MgAs<sub>2</sub>O<sub>6</sub> in P-31m, no. 162, ion: O, by: vacancy, directions: 1 / a search for hops corrected in HSE06 (with a learned potential, which alone relaxed some or all structures) (remark: here with no correction for the supercell's size) / HSE06 migration energy for vacancy-mediated O diffusion along the most favorable pathway: 1.24 eV
Ti10GaSb6 in P-31m, (2-1-12) surface / r²SCAN / E<sub>surf</sub>: 1.26 J/m^2